Calculated properties

scandium carbide Sc3C2 (space group R-3c) by r2SCAN+SOC → volume per atom 15.2 A^3/atom